SiCl4 adsorbed on Si-terminated CoSi2(111) precovered with 2.7 Me-amd per nm², 1.49 nm² cell, Me-amd: N,N'-dimethylacetamidinate by r2SCAN+rVV10//rev-vdW-DF2 (remark: the same calculation in rev-vdW-DF2 missed its lab check on clean surfaces; the layer has a lower arrangement that the search missed; the clean surface's cell may differ in width) -> adsorption energy difference from the bare surface (positive if weaker) -0.18 eV
α-Ge, tungsten at a substitutional site, at the measured lattice, charge -1, spin 1/2, about D2d symmetry, nucleus: W with 4 Ge at 2.44 to 2.45 Å, part of the defect and with the most spin by PBEsol on HSE06 geometries (remark: transition-metal guests' couplings missed their lab check; much of the isotropic part may be the PAW potential's error; the PAW potential made test molecules' isotropic parts too large; the orbital term is left out, and may be large; the isotropic part lacks core polarization) -> isotropic hyperfine parameter a for ¹⁸³W -16.5 MHz
V_In–2H complex near the a-Al<sub>2</sub>O<sub>3</sub>/bixbyite In<sub>2</sub>O<sub>3</sub>(001) interface, distance to interface 1: 3.7 Å, bixbyite In<sub>2</sub>O<sub>3</sub> side by DFT-HSE06 (remark: one site in one model; not checked against measurements) -> E<sub>B</sub> (positive = exothermic binding) from 2 atomic H, same charge +1 on both sides of the reaction 9.22 eV, E<sub>B</sub> (positive = exothermic binding) from 2 atomic H, same charge 0 on both sides of the reaction 9.52 eV, E<sub>B</sub> (positive = exothermic binding) from 2 atomic H, same charge -1 on both sides of the reaction 10.67 eV, binding energy (positive if bound) relative to 2 free H atoms (Fermi level at the VBM of bixbyite In2O3) 10.64 eV, binding energy (positive if bound) relative to 2 free H atoms (Fermi level at mid-gap of bixbyite In2O3) 9.82 eV, binding energy (positive if bound) relative to 2 free H atoms (Fermi level at the CBM of bixbyite In2O3) 8.77 eV
In<sub>2</sub>O<sub>3</sub> in the amorphous phase, O atom (bonded to 4 In; 3.56 Å from the defect) at interstitial H (charge -1; as a hydroxyl; nearest metals In at 2.6 Å, In at 2.7 Å, In at 2.8 Å, In at 3.5 Å and In at 3.6 Å) by HSE06 on r2SCAN geometries (remark: such values missed their lab check; a learned potential made the glass; the structure isn't a minimum in HSE06; it may ionize in a larger cell; metals trap two of the electrons, and in HSE06 such forms are almost never as stable as charge +1; includes a lasting rearrangement of the glass) -> electric quadrupole coupling constant C_Q of the O-17 nucleus 2.81 MHz
4H-SiC (space group P63mc), As on Si's site next to Cl on C's site, 4H polytype, charge -1, spin 1/2, on the hexagonal site of C and the hexagonal site of Si, about C1 symmetry, nucleus: C with 4 Si at 1.84 to 1.89 Å, 1.84 Å from the atom with the most spin by DD-PBE0 on HSE06 geometries -> carbon-13 contact hyperfine coupling 27.1 MHz, dipolar ¹³C hyperfine coupling constant T (A∥ = a<sub>iso</sub> + 2T) 2.33 MHz, N↑ − N↓ in the atom's Voronoi cell 0.032 electrons
WC (space group P-6m2, No. 187), WC structure, strained along the (0001) normal, in-plane lattice vectors fixed by DFT-r2SCAN (remark: past the first instability in r2SCAN) -> ΔV/V<sub>0</sub> at 15% tensile strain 15.0 %, ΔV/V<sub>0</sub> at 18% tensile strain 18.0 %, ΔV/V<sub>0</sub> at 21% tensile strain 21.0 %, ΔV/V<sub>0</sub> at 24% tensile strain 24.0 %, ΔV/V<sub>0</sub> at 27% tensile strain 27.0 %, ΔV/V<sub>0</sub> at 30% tensile strain 30.0 %
Ga-Zn-O in the amorphous phase (Ga:Zn at. ratio 5:1), O atom (neighbours Ga at 1.84 Å (which has 3 O), Ga at 1.87 Å (4 O), Ga at 1.94 Å (5 O); 2.93 Å from the defect) at an O vacancy with one H 2.5 Å away (charge 0; as H on metal; the missing O was bonded to 2 Ga and 1 Zn; the metals nearest to the vacant site are Ga at 1.7 Å, Ga at 1.8 Å, Zn at 2.4 Å, Ga at 2.9 Å and Ga at 3.1 Å) by DFT-r2SCAN (remark: not checked against measurements; a learned potential made the glass; this form is never the stable one in HSE06) -> ¹⁷O isotropic hyperfine coupling constant -39.6 MHz, principal ¹⁷O hyperfine coupling constant of smallest magnitude -27.8 MHz, ¹⁷O HFC tensor principal value of intermediate magnitude -28.0 MHz, ¹⁷O HFC tensor principal value of greatest magnitude -62.8 MHz
the aqueous conversion of [Sn(SO4)(OH)(H2O)2]⁻ (distorted seesaw, singlet, ligand bound by 1 sulfuryl O) to [Sn(SO4)(OH)]⁻ (trigonal pyramidal, singlet, ligand bound by 2 sulfuryl O), balanced by liquid water; ligand, in any protonation state: sulfate by ωB97M-V/SMD//B3LYP-D4 with no outer waters (remark: not checked against measurements) -> standard Gibbs free energy change at 25 °C -9.4 kJ mol⁻¹
Si diffusion along the Σ7 (21-30)[0001] symmetric tilt grain boundary in hcp Ru by DFT-PBEsol (remark: the same calculation in r2SCAN missed its lab check) -> migration barrier of the Si_Ru–V_Ru complex in the [0001] direction 2.42 eV, migration barrier of the Si_Ru–V_Ru complex in the [4-510] direction 3.40 eV, diffusion barrier of the Si interstitial or interstitialcy along [0001] 1.05 eV
RhSi (space group Pnma, No. 62), niobium at the rhodium position by DFT-r2SCAN (remark: not checked against measurements; may not be converged with the cell's size) -> heat of solution of niobium (references: bulk Nb and bulk Rh) 1.95 eV
gaseous AlCl(SMe), name: chloro(methanethiolato)aluminium by binary-encounter-Bethe (BEB) theory on G0W0 levels//ωB97X-D3(BJ) (remark: not checked against measurements) -> total cross section for ionization by electron impact at 70 eV 13.9 Å², total cross section for ionization by electron impact at 100 eV 13.0 Å², total cross section for ionization by electron impact at 200 eV 9.68 Å², total cross section for ionization by electron impact at 500 eV 5.41 Å², total cross section for ionization by electron impact at 1000 eV 3.21 Å²
hydroxyl-covered (0001) facet of hexagonal-phase La<sub>2</sub>O<sub>3</sub> (10.0 OH/nm²), band of the antisymmetric La-O stretch of O bonded to Hf and three La (one mode per cell) at the reacting site after the step O-H* + O-HfCl3* → (O)2HfCl2* + HCl (earlier: HfCl4 binds at O-H and loses Cl as HCl), 1.2 nm² per periodic cell by DFT-PBEsol (remark: one of several forms of this termination; the product may have lower forms) -> d<sub>avg</sub> of the bonds involved in the stretching mode 2.438 Å
Pb2ZrTiO6 (space group R3m), Ni on Zr's site, in the growth that favours it most, with chemical potentials relative to the elements of -1.31 eV for Ni and -9.04 eV for Zr by r2SCAN with HSE06 band edges (remark: not converged with the cell's size; not checked against measurements) -> defect formation energy ΔH<sub>D</sub>,q (q = +4, E<sub>F</sub> = E<sub>V</sub>) -0.12 eV, defect formation energy ΔH<sub>D</sub>,q (q = -3, E<sub>F</sub> = E<sub>V</sub>) 6.65 eV
a free-standing (001) film of 6 cation layers cut from monoclinic (P21/c) Hf0.5Zr0.5O2, Hf and Zr in alternate planes, 2×1 cell, bare, doped with 2 Lu for Hf and 1 O vacancy per 53 Å² cell, dopants in the outermost cation layer at the face with the lower vacuum level before doping by one-shot HSE06 on r2SCAN+rVV10 orbitals and geometries (remark: the same calculation in r2SCAN+rVV10 missed its lab check) -> Lu segregation energy relative to the film centre, negative when favourable -0.570 eV per Lu
single N-for-O substitution in an amorphous oxide with cation composition In:Ga:Zn = 1:2:1, on a threefold-coordinated O site with Ga (1.82, 1.87 Å) and In (2.08 Å) neighbors in the pristine host by HISS (remark: a learned potential made the glass; not checked against measurements, and a related check on crystals missed; a single hole may be bound too weakly; one site in one model; includes a lasting rearrangement of the glass) -> correlation energy U 0.99 eV
reactant complex of the gas-phase ligand exchange SiH(CH3)2(N(CH3)2) + BH3 → SiH2(CH3)(N(CH3)2) + BH2CH3, singlet state by r2SCAN-D4//ωB97X-D3(BJ) (remark: not checked against measurements) -> ΔH_298 with respect to the isolated reactants -145.5 kJ mol⁻¹
second transition state in the aqueous cleavage of the Sn-O bond of Sn(OH)3-OSn(OH)3 (a cluster model of SnO2) by two HF, 3 further explicit waters, etchant at 1 mol/L, its parts already together, a path on which the metal first binds the new group; at this point: Sn-F forms and H transfer by B3LYP-D4/C-PCM -> magnitude of the imaginary wavenumber 73 1/cm
hydroxylated (101) face of α-cristobalite SiO<sub>2</sub> with 4.9 OH nm⁻² present as single silanols, band of the bend of OH bonded to Hf and Si (one mode per cell) at the reacting site before the step O-Hf(OMe)3* + H2O → O-Hf(OH)(OMe)2* + MeOH (earlier: Hf(OMe)4 monomer binds at O-H and loses OMe as MeOH), 1.6 nm² per periodic cell by DFT-PBEsol (remark: such values missed their lab check in r2SCAN+rVV10) -> band position (harmonic approximation) 913 1/cm
the reactant complex of the gas-phase abstraction Ru(cod)(CO)3 + CH3 → Ru(cyclo[CH2CH2CHCHCH2CHCHCH])(CO)3 + CH4, doublet; cod: 1,5-cyclooctadiene by ωB97X-D3(BJ) -> entropy minus the summed entropies of the isolated reactants, all at 1 bar and 298 K -103.1 J/(mol K), sum of Hirshfeld charges on the atoms of the first reactant 0.00 e, N<sub>α</sub> − N<sub>β</sub> on the first reactant fragment 0.02
vacancy-compensated Ca-doped Pca2₁ HfO<sub>2</sub>, Ca on 6.25% of cation sites and vacancies on 3.12% of O sites, (111) thin film, +2% epitaxial strain, one Hf<sub>30</sub>Ca<sub>2</sub>O<sub>62</sub> SQS supercell, lowest unconstrained path found for ferroelectric switching of 32 f.u. by DFT (LDA) (remark: not checked against measurements; the path passes a structure below both polar states) -> polarization reversal barrier 24.4 meV per formula unit
H-covered Si(100)-(2×1) at 1 ML (one H per dimer atom), reaction Si-H* + Co(iPr-amd)2 → Si-Co(iPr-amd)* + HiPr-amd (ligand exchange on a hydrogen-ended surface; iPr-amd = N,N'-diisopropylacetamidinato), in-plane supercell area 1.18 nm² by RPBE//r2SCAN+rVV10 (remark: not checked against measurements; crowded by its periodic images) -> barrier height referenced to the adsorbed state 2.19 eV, E<sub>b</sub>,rev referenced to the adsorbed products 0.94 eV
clean Al(111) single-crystal surface, ordered monolayer of the phosphonic acid C2H7O3P (R-PO(OH)2 → RPO3H* + ½ H2, R = ethyl), 3.63 molecules per square nanometre, with 1 in the computational cell by rev-vdW-DF2 (remark: this kind of calculation missed its lab check; such changes were mostly too negative; a thicker slab binds a little more weakly) -> work function shift ΔΦ on coating -1.66 eV
single Mn atom on unsupported pristine trigonal-prismatic (1H) monolayer WSe<sub>2</sub> at 4% equibiaxial tensile strain by HSE06+rVV10 on r2SCAN+rVV10 geometries (remark: not checked against measurements; a trap on the path costs more to leave; assumes that the spin changes freely) -> penetration barrier through the sheet from the landing site 0.95 eV
the aqueous cleavage of the Si-H bond of Si(SiH3)(SnH3)(OH)-H (a cluster model of SiGeSn) by F⁻, 3 further explicit waters, etchant at 1 mol/L, associative path by r2SCAN-D4/SMD//B3LYP-D4 (remark: this method missed its lab check; the change with temperature is unreliable) -> log10(k<sub>Eyring</sub>/s⁻¹) per bond at 80 °C with 1 mol/L etchant 1.7
HfSiO<sub>4</sub> (space group I4<sub>1</sub>/amd, No. 141), aluminum at the silicon position neighboring phosphorus at the silicon position, charge -1, spin 1/2, about C1 symmetry, nucleus: P with 4 O at 1.60 to 1.69 Å, part of the defect and with the most spin by DD-PBE0 on HSE06 geometries (remark: this charge is never the stable one; the isotropic part lacks core polarization) -> ³¹P isotropic hyperfine interaction a<sub>iso</sub> 2948 MHz, anisotropic part of the ³¹P hyperfine tensor, (A∥ − a<sub>iso</sub>)/2 132 MHz
gas-phase dissociative ionization e⁻ + Se(NH2)(NEt2) → Se(NH2)⁺ + NEt2 + 2 e⁻ by PBE0-D3(BJ)//ωB97X-D3(BJ) (remark: not checked against measurements) -> 0 K thermochemical threshold energy 10.42 eV
In-Zn-O in the amorphous phase (In:Zn at. ratio 5:1), In atom (bonded to 5 O; 3.49 Å from the defect) at interstitial H (charge -1; as H on metal; nearest metals In at 1.9 Å, In at 1.9 Å, In at 3.2 Å, In at 3.2 Å and In at 3.5 Å) by HSE06 on r2SCAN geometries (remark: such values missed their lab check, which had only other elements; a learned potential made the glass; usually not the lowest form at this charge; includes a lasting rearrangement of the glass) -> ¹¹⁵In quadrupole coupling C_Q (eQV_zz/h) -311 MHz
Si dangling bond (backed by three O) with added NH2 near the interface of SiO2 on Si0.5Ge0.5(001) strained to Si, 3.2 Å into the a-SiO<sub>2</sub> from interface 2 by DFT-r2SCAN (remark: one site in one model; shallow levels aren't counted; a lower structure may be missing; its depth differs with its charge) -> thermodynamically stable charge state for all Fermi levels in the Si<sub>0.5</sub>Ge<sub>0.5</sub> gap 0.00 e
W (space group Im-3m), ordered alloy with Sn on 1 of 16 W sites, neutral W15Sn cell of symmetry Pm-3m, in tension along [100], other stresses relaxed by DFT-r2SCAN -> transverse strain perpendicular to the loading direction and to [010] at 15% tensile strain -4.8 %, transverse strain perpendicular to the loading direction and to [010] at 17.5% tensile strain -5.7 %, transverse strain perpendicular to the loading direction and to [010] at 20% tensile strain -6.8 %
S vacancy plus H close to the interface between amorphous SiO<sub>2</sub> and a MoS<sub>2</sub> monolayer, z = 1.5 Å into the MoS<sub>2</sub> monolayer, with z = 0 at interface 1 by r2SCAN+rVV10 (remark: one site in one model; not checked against measurements) -> binding energy with respect to atomic H (positive = exothermic binding), q = 0 → 0 2.70 eV, binding energy of H relative to the free atom (positive = bound), Fermi energy at the valence band edge of monolayer MoS<sub>2</sub> 3.18 eV, atomic H binding energy (positive if bound), E<sub>F</sub> at mid-gap of single-layer MoS<sub>2</sub> 2.70 eV
amorphous HfO<sub>2</sub> bearing 6.7 fluorine atoms per square nanometer, Cl atom (bonded to Ta, and to Hf of the surface; one of 2 alike) of intact adsorbed TaCl5, coverage = 0.84/nm2 by r2SCAN on r2SCAN+rVV10 geometries (remark: one small patch, and a learned potential made the glass; the surface is metastable, as it has a lower form) -> ground-state QTAIM charge of Cl -0.61 e, Bader atomic charge q(Cl) in the core-hole final state, hole charge counted 0.05 e, increase in the adsorbate's Bader electron population with the core hole (an overestimate of the charge transfer) 0.13, highest minus lowest initial-state Cl 2p3/2 core-level shift (CLS) among like atoms 0.15 eV
wurtzite ZnO (space group P6<sub>3</sub>mc, No. 186), copper at the zinc position neighboring indium at the zinc position, charge +1, spin 1/2, about C1 symmetry, nucleus: O with 4 Zn at 1.96 to 1.97 Å, 5.03 Å from the atom with the most spin by DFT-HSE06 -> ¹⁷O principal hyperfine coupling constant (smallest in magnitude) -0.67 MHz, oxygen-17 hyperfine interaction tensor eigenvalue with the middle absolute value -0.67 MHz, ¹⁷O HFC principal value A<sub>ii</sub> (greatest in magnitude) -2.22 MHz, core spin-polarisation contribution to A<sub>iso</sub>(¹⁷O) 0.37 MHz